DFT results

Formula, Space group, System, Functional, Remark, ⁹¹Zr hyperfine interaction tensor eigenvalue closest to zero [MHz], Zirconium-91 principal hyperfine coupling (intermediate in magnitude) [MHz], Zirconium-91 principal hyperfine coupling (largest in magnitude) [MHz]
monoclinic zirconia, No. 14, "point defect V_O, charge -1, spin 1/2, on the O site with 4 Zr at a mean 2.21 Å, about C1 symmetry, nucleus: Zr with 6 O at 2.10 to 2.29 Å, with the most spin", HSE06, "hardly checked against measurements for such a metal; much of the isotropic part may be the PAW potential's error; the isotropic part is numerically unsure by about 3 MHz; the orbital term is left out, and may be large; the isotropic part lacks core polarization", 14.8, 33.6, 47.1
HfZrO4 (HZO), No. 7, "C_O-V_O complex, polar orthorhombic phase, Hf and Zr in alternate (001) planes, charge +1, spin 1/2, on the O site with 2 Hf and 2 Zr at a mean 2.19 Å and the O site with 2 Hf and 2 Zr at a mean 2.19 Å, about C1 symmetry, nucleus: Zr with 6 O at 2.06 to 2.37 Å and 1 C at 2.45 Å, 2.45 Å from the atom with the most spin", HSE06, this charge is never the stable one; the isotropic part is numerically unsure by about 3 MHz; the isotropic part lacks core polarization, -13.1, -14.0, -37.5